compound, symmetry, theory, colour parameter L*, colour parameter a*, yellowness (b*), "CIE 1976 a,b chroma"
neodymium cobalt boride Nd3Co13B2, P6/mmm, r²SCAN, 80, 1, 0.00, 1
Sr3Ag9Al2, Immm, r²SCAN, 89, -1, 2, 2
Zr2RuPd intermetallic, P4/mmm, r²SCAN, 75, 5, 7, 8
Cu2Zn8Ga intermetallic, C2/m, r²SCAN, 91, -2, -1, 2
lanthanum cobalt silicide LaCo3Si2, P6/mmm, r²SCAN, 74, 0.00, 6, 6
CuGeSe3, P21/m, r2SCAN+rVV10, 61, 2, 5, 5
Au5Bi4 intermetallic, I4/mmm, r²SCAN, 85, 0.00, 2, 2
Mg2Tl intermetallic, P-62m, r²SCAN, 90, 0.00, -1, 1
YRh2Ga3 intermetallic, Cmcm, r²SCAN, 77, 6, 12, 13
Sc2SbTe, R-3m, r2SCAN+rVV10, 66, -2, 0.00, 2
DyMgIn intermetallic, P-62m, r²SCAN, 82, -3, 3, 4
CaAg2Au10, Fmmm, r²SCAN, 85, 4, 17, 18
HfCuAg intermetallic, P4/nmm, r²SCAN, 78, -2, 4, 5
Ca2In9Sn intermetallic, P4/mmm, r²SCAN, 94, 0.00, 2, 2
Ca8MgAu2 intermetallic, C2/m, r²SCAN, 87, -1, 5, 5
Sc2Pd4GaSn intermetallic, R-3m, r²SCAN, 69, 16, 6, 18